When the oxygen interstitial (O_i) in the vicinity of the SiO2–4H-SiC(11-20) interface (1.7 Å into the 4H-SiC from interface 2, bonded to 3 Si at charge +2, bonded to 1 C + 1 Si at charge -2) is calculated with HISS (remark: one site in one model; includes a wider rearrangement of the stack; the defect moves or rebonds away from this site; not converged with the cell's size; the same calculation in HSE06 missed its lab check), the +2/0 CTL referenced to the 4H-SiC VBM is 1.12 eV.